Calculated properties

Q: What does DD-RSH-CAM give for Ag incorporated on the Mg sublattice (Ag_Mg) in ordered Mg0.75Cd0.25Te (P-43m) (ordered phase of the alloy)?
A: The nearest-neighbour distance dNN of Ag (neighbour: Te), charge +1 is 2.77 Å, the displacement of Ag from the lattice site in charge state +1 is 0.09 Å, the nearest-neighbour distance dNN of Ag (neighbour: Te), charge 0 is 2.79 Å, the displacement of Ag from the lattice site in charge state 0 is 0.02 Å, the nearest-neighbour distance dNN of Ag (neighbour: Te), charge -1 is 2.82 Å and the displacement of Ag from the lattice site in charge state -1 is 0.00 Å.